First-principles data

GaAs (F-43m) with Cd on 6.25% of the Ga sites (1.4×10²¹ cm⁻³) (periodic array of neutral dopants, at the undoped r2SCAN lattice, no spin-orbit coupling) was studied in LAK on r2SCAN geometries (remark: the same calculation in HSE06 missed its lab check), where its rise of the absorption edge (undoped host with as many holes in rigid bands) equals 0.627 eV, its optical effective mass (undoped host with as many holes in rigid bands) equals 0.453 m_e and its unscreened plasma energy (undoped host with as many holes in rigid bands) equals 2.05 eV.
Within scalar-relativistic r2SCAN, an isolated pair of neutral P and V atoms (lowest electronic state found) is found to have an energy of the next electron configuration found above the lowest (0.3 Å apart) of 0.61 eV, an energy of the next electron configuration found above the lowest (0.35 Å apart) of 0.11 eV, an energy of the next electron configuration found above the lowest (0.4 Å apart) of 0.68 eV, an energy of the next electron configuration found above the lowest (0.6 Å apart) of 0.91 eV, an energy of the next electron configuration found above the lowest (0.7 Å apart) of 0.34 eV and an energy of the next electron configuration found above the lowest (0.8 Å apart) of 0.22 eV.
CH2NH2 on the Si-terminated C49-TiSi2(021) surface (a < c < b) was studied in rev-vdW-DF2 (remark: this method missed its lab check), where its formation energy (against CH4(g), NH3(g) and H2(g)) equals -0.01 eV.
The band of the Hf-Cl stretch of Cl bonded to Hf (mixed with the motion of the slab's own bonds; the lower in wavenumber of 2 such; one mode per cell) at the reacting site after the step HfCl4 → HfCl3* + Cl* on bare Si(100), with buckled dimers (p(2×2)) (1.2 nm² cell) was studied in r2SCAN+rVV10 (remark: not checked against measurements; this method's intensities are noisy on Si and Ge, and weak ones by twofold or more; the product may have lower forms; less sure, as it couples to atoms that were held), where its infrared intensity (per cell, field normal to the surface) equals 0.7 km/mol.